DFT results

[LDA] orthorhombic LaZn2GaGe (space group Imm2), (010) surface plane, 8.6 Å slab (remark: doubtful): electronic DOS in a window of about ±0.2 eV centered on the Fermi energy = 0.495 states/eV per atom
[PBEsol] tetragonal Ac4O4BrCl3 (space group I4mm): theoretical energy band gap = 4.16 eV